Computed values

Formula	Case	Theory	Hirshfeld charge on Ga [e]	Hirshfeld partial charge on the terminal oxygen bound to the central gallium [e]	sum of Hirshfeld atomic charges over the OH ligand [e]	Hirshfeld N_α − N_β for the Ga atom	Unpaired spin population on the terminal O of the central Ga from Hirshfeld analysis	Hirshfeld spin on the coordinated OH group
gaseous GaO(OH)⁺	doublet, cation of: hydroxooxogallium	ωB97X-D3(BJ)	1.11	-0.08	-0.03	0.05	0.95	0.00